{"formula": "MgO", "xc": "LAK", "computed smallest valence-to-conduction band gap at the same k-point [eV]": 5.930, "measured": "band gap = 7.7 eV (rock salt)"}
{"formula": "AlTa8", "sg": "No. 139", "case": "-1% (001) biaxial strain", "xc": "EAM (force field)", "strain energy [meV atom⁻¹]": 2.233, "mean biaxial stress (tension positive) [GPa]": -1.966}
{"formula": "Ag2ZnSiO4", "sg": "Pc", "case": "+1% uniaxial strain along [001]", "xc": "HSE06", "lowest ω_opt(Γ) (< 0 if imaginary) [cm^-1]": 45.85}
{"formula": "CdIn4SSb4", "sg": "No. 160", "xc": "HISS", "computed bandgap [eV]": 0.6}
{"formula": "Bi2O6Te", "sg": "No. 68", "xc": "HSE06", "computed smallest valence-to-conduction band gap at the same k-point [eV]": 3.045}
{"formula": "AsSeTi", "sg": "No. 12", "xc": "BEEF-vdW", "average DOS within approximately ±0.4 eV of the Fermi level [states/eV per atom]": 0.245}
{"formula": "Hg2Cd2Se3Te", "sg": "Pm", "case": "+1.5% biaxial strain in the (100) plane, other dimensions held", "xc": "r²SCAN", "strain energy [meV atom⁻¹]": 4.419, "mean biaxial stress (tension positive) [GPa]": 1.487}
{"formula": "ordered In0.6Al0.4P0.2Sb0.8", "sg": "No. 160", "case": "+2% (0001) biaxial strain", "xc": "PBEsol", "lowest ω_opt(Γ) (< 0 if imaginary) [cm^-1]": 27.16}